Calculated properties

At the PBEsol level, the (110) surface of Ca3ZrPd4 (P4/mmm) (7.2 Å film) shows a surface energy of 1.0 J/m2. At the HSE06 level, the (010) surface of Rb5H3Cl2 (C2/m) (6.5 Å film) (remark: doubtful: the cells may differ in a second way, such as a distortion that only some of them made, so their differences needn't come from the stated change) shows a surface energy of 0.2 J/m2. According to HSE06, the (11-20) facet of rhombohedral B1 Ga4 P5 (R3m) (thickness t = 3.7 Å) has a surface energy of 0.5 J/m2. At the r2SCAN+SOC level, the (100) facet of orthorhombic In6 Mg2 Sr1 (Immm) (thickness t = 4.4 Å) (remark: doubtful: it includes the strain energy of another functional's geometry) shows a surface energy of 0.6 J/m2. At the r²SCAN level, the (100) facet of tetragonal Au1 In1 Ni2 (I-4m2) (thickness t = 5.7 Å) shows a surface energy of 1.5 J/m2. At the r²SCAN level, the (11-20) facet of rhombohedral Co5 Ir2 (R-3m) (thickness t = 6.5 Å) (remark: doubtful: it includes the strain energy of another functional's geometry) shows a surface energy of 2.5 J/m2. According to vdW-DF3-opt1, the (100) facet of orthorhombic Ga1 N1 O2 Zn2 (Cmc21) (thickness t = 14.4 Å) (remark: doubtful: it includes the strain energy of another functional's geometry) has a surface energy of 1.0 J/m2. According to r²SCAN, the (100) facet of tetragonal Cu3 Ni4 Ti1 (I4/mmm) (thickness t = 7.3 Å) has a surface energy of 2.2 J/m2. According to rev-vdW-DF2, the (110) facet of cubic Cu1 Ru1 Zn2 (Fm-3m) (thickness t = 4.2 Å) (remark: doubtful: it includes the strain energy of another functional's geometry) has a surface energy of 1.5 J/m2. According to HSE06, the (100) facet of tetragonal Ca1 Co1 Si1 (P4/nmm) (thickness t = 13.5 Å) (remark: doubtful: it includes the strain energy of another functional's geometry) has a surface energy of 1.4 J/m2. According to r2SCAN+SOC, the (100) facet of orthorhombic Ba1 O2 Zn1 (Pnma) (thickness t = 14.9 Å) (remark: doubtful: it includes the strain energy of another functional's geometry) has a surface energy of 1.0 J/m2. According to r²SCAN, the (100) facet of orthorhombic Ga2 In3 P1 Sb4 (Imm2) (thickness t = 4.4 Å) has a surface energy of 0.4 J/m2. According to PBEsol, the (010) surface of CN (Pnnm) (7.9 Å film) has a surface energy of 2.1 J/m2. According to MACE-MPA-0 (machine-learned potential), the (10-10) facet of hexagonal Fe3 Si1 W2 (P63/mmc) (thickness t = 8.1 Å) has a surface energy of 3.1 J/m2. According to BEEF-vdW, the (110) surface of MnCu2Ga (Fm-3m) (4.1 Å film) (remark: doubtful: it includes the strain energy of another functional's geometry) has a surface energy of 1.2 J/m2. According to LDA, the (100) facet of tetragonal Al5 Ni2 Ti1 (I4/mmm) (thickness t = 9.8 Å) (remark: doubtful: it includes the strain energy of another functional's geometry) has a surface energy of 2.0 J/m2. According to LDA, the (100) facet of tetragonal Ag1 Cu5 Ni1 (I4mm) (thickness t = 6.6 Å) (remark: doubtful: it includes the strain energy of another functional's geometry) has a surface energy of 2.0 J/m2. At the r²SCAN level, the (100) facet of tetragonal Ni3 Ti1 (I4/mmm) (thickness t = 5.3 Å) shows a surface energy of 2.7 J/m2. At the r2SCAN+SOC level, the (110) facet of tetragonal Ta2 V1 W3 (P4/mmm) (thickness t = 4.5 Å) shows a surface energy of 3.1 J/m2. According to HISS, the (100) facet of tetragonal Fe2 Ge2 Yb1 (I4/mmm) (thickness t = 3.9 Å) (remark: doubtful: it includes the strain energy of another functional's geometry) has a surface energy of 1.1 J/m2. At the LDA level, the (101) surface of Mg4Y5Zn (P4/mmm) (10.8 Å film) (remark: doubtful: it includes the strain energy of another functional's geometry) shows a surface energy of 1.2 J/m2. According to r²SCAN, the (10-10) facet of hexagonal In3 Pd2 Sc3 (P-62m) (thickness t = 19.2 Å) has a surface energy of 1.5 J/m2. At the BLYP level, the (001) facet of tetragonal Cu2 V3 (I4/mmm) (thickness t = 13.7 Å) (remark: doubtful: it includes the strain energy of another functional's geometry) shows a surface energy of 1.6 J/m2. At the r²SCAN level, the (11-20) facet of rhombohedral Al1 B1 N2 (R3m) (thickness t = 4.3 Å) shows a surface energy of 1.8 J/m2.